1. TlHgCl3 in Pnma: r2SCAN+rVV10 formation energy -1.02 eV per atom
2. Cs3Fe2Br9 in P63/mmc, at 300 K: r2SCAN+U+rVV10 lattice thermal conductivity within one 100 nm grain (a) 0.40 W/(m K), lattice thermal conductivity within one 100 nm grain (b) 0.40 W/(m K), lattice thermal conductivity within one 100 nm grain (c) 0.38 W/(m K)
3. CuMg(SO4)2 in P21/c, at 600 K: DFT (r2SCAN) frequency below which heat is carried (50%) 62 cm-1, frequency below which heat is carried (90%) 237 cm-1
4. orthorhombic O₄Pr₄Se₃ in Amm2: DFT (r2SCAN) rms displacement along one axis at 0 K (Pr) 0.033 Å, rms displacement along one axis at 0 K (O) 0.055 Å, rms displacement along one axis at 0 K (Se) 0.045 Å
5. monoclinic AsBi₂S₂ in C2/m: r2SCAN+rVV10 nearest neighbours (As–As) 2.42 Å, nearest neighbours (Bi–S) 2.55 Å
6. trigonal Li₂GeF₆ (lithium hexafluorogermanate) in P321: DFT (r2SCAN) elastic constant (C11) 100 GPa, elastic constant (C12) 35.6 GPa, elastic constant (C13) 27.5 GPa, elastic constant (C33) 75.2 GPa, elastic constant (C44) 24.6 GPa, elastic constant (C14) 1.2 GPa
7. rhombohedral B₆CrInO₁₈Sr₆ in R3̄: r2SCAN+U rms displacement at 298 K (B, c) 0.071 Å, rms displacement at 298 K (B, perpendicular to c) 0.076 Å, rms displacement at 298 K (O, c) 0.081 Å, rms displacement at 298 K (O, perpendicular to c) 0.090 Å
8. RhSi3P3 in P21: r2SCAN + spin-orbit coupling undoped Seebeck coefficient (best conducting, 900 K) -71 μV/K, undoped Seebeck coefficient (second, 900 K) -65 μV/K, undoped Seebeck coefficient (third, 900 K) -330 μV/K
9. ZrCuSiAs-type AsLaMnO in P4/nmm, for T = 600 K: DFT (r2SCAN) cubic forces at classical thermal displacements percent of harmonic 24, four phonon percent of heat carrying phonons scattering 11, tunnelling percent of conductivity 3
10. Rb2Pt3S4 in Fmmm, electrons: HSE06 + spin-orbit coupling Seebeck coefficient at 600 K (doping 1e+18 per cm³) -695 μV/K, Seebeck coefficient at 600 K (doping 1e+19 per cm³) -497 μV/K, Seebeck coefficient at 600 K (doping 1e+20 per cm³) -303 μV/K, Seebeck coefficient at 600 K (doping 1e+21 per cm³) -122 μV/K
11. orthorhombic H₁₂Li₄N₆Zn in C222₁: DFT (r2SCAN) powder d 0.98 pm/V, largest d with pump and harmonic polarised alike 1.34 pm/V, Miller ratio 0.199 pm/V
12. monoclinic H₆N₂Se₄Zn in P2₁, free holes: r2SCAN + spin-orbit coupling (remark: The undoped crystal's own electrons and holes change the coefficient by 10 μV/K or more up to 10¹⁸ per cm³ at 900 K, and the second set's often at heavier doping and lower temperature too. Those values hang on the gap, and on giving electrons and holes the same relaxation time. r2SCAN usually makes a gap too narrow. HSE06 gives these bands a gap of 1.80 eV) highest power factor over relaxation time (300 K) 11 ×10¹⁰ W/(m K² s), highest power factor over relaxation time (600 K) 19 ×10¹⁰ W/(m K² s), highest power factor over relaxation time (900 K) 20 ×10¹⁰ W/(m K² s)
13. ZnGa2TeS3 in P1: DFT (r2SCAN) (remark: signs depend on the cell's orientation) Pockels coefficient (r22) 0.78 pm/V, Pockels coefficient (r23) 0.66 pm/V, Pockels coefficient (r51) -0.64 pm/V, Pockels coefficient (r61) 0.46 pm/V, Pockels coefficient (r62) 0.36 pm/V, Pockels coefficient (r12) 0.36 pm/V
14. monoclinic AuInS in P2₁/c, free holes: r2SCAN + spin-orbit coupling (remark: The undoped crystal's own electrons and holes change the coefficient by 10 μV/K or more up to 10¹⁸ per cm³ at 900 K, and the second set's often at heavier doping and lower temperature too. Those values hang on the gap, and on giving electrons and holes the same relaxation time. r2SCAN usually makes a gap too narrow. HSE06 gives these bands a gap of 1.37 eV) Seebeck coefficient at 900 K (doping 1e+18 per cm³) 649 μV/K, Seebeck coefficient at 900 K (doping 1e+19 per cm³) 503 μV/K, Seebeck coefficient at 900 K (doping 1e+20 per cm³) 309 μV/K, Seebeck coefficient at 900 K (doping 1e+21 per cm³) 134 μV/K
15. chalcopyrite silver gallium diselenide, free holes: r2SCAN + spin-orbit coupling (remark: The undoped crystal's own electrons and holes change the coefficient by 10 μV/K or more up to 10¹⁸ per cm³ at 900 K, and the second set's often at heavier doping and lower temperature too. Those values hang on the gap, and on giving electrons and holes the same relaxation time. r2SCAN usually makes a gap too narrow. HSE06 gives these bands a gap of 1.37 eV) Seebeck coefficient at 300 K (doping 1e+18 per cm³) 442 μV/K, Seebeck coefficient at 300 K (doping 1e+19 per cm³) 257 μV/K, Seebeck coefficient at 300 K (doping 1e+20 per cm³) 130 μV/K, Seebeck coefficient at 300 K (doping 1e+21 per cm³) 65 μV/K
16. MnCr2F8 in I-42m, at 300 K: r2SCAN+U lattice thermal conductivity 4.9 W/(m K), isotopically pure lattice thermal conductivity 4.9 W/(m K), lattice thermal conductivity in 100 nm grains 4.0 W/(m K), lattice thermal diffusivity 1.6 mm²/s, isochoric heat capacity 3.03 MJ/(m³ K), heat capacity weighted anharmonic linewidth percent of frequency 2.2